Calculated properties

crystal; symmetry; experiment; functional; calculated band-gap energy [eV]
alpha-GeSe; Pnma; band gap = 1.16 eV (orthorhombic); r²SCAN+rVV10; 1.02